Calculated properties

non-crystalline InGaZnO4 formed by cooling at 270 kelvin per picosecond, O atom (bonded to 3 In and 1 Ga; 2.77 Å from the defect) at an O vacancy holding one H (charge -1; as H on metal; the missing O was bonded to 2 In and 1 Ga; nearest metals Zn at 1.5 Å, In at 1.9 Å, Zn at 2.1 Å, Zn at 2.6 Å and Ga at 3.0 Å)
functional: DFT-r2SCAN
remark: not checked against measurements; a learned potential made the glass; metals trap two of the electrons, and in HSE06 such forms are almost never as stable as charge +1; includes a lasting rearrangement of the glass; without the cell's charged background, about 0.2 eV higher per unit of positive charge; with the core hole its sign may differ
initial-state O 1s binding-energy shift (relative to its element's mean in the defect-free film): 0.41 eV
initial-state O 1s binding-energy shift (relative to the same atom without the defect): 0.01 eV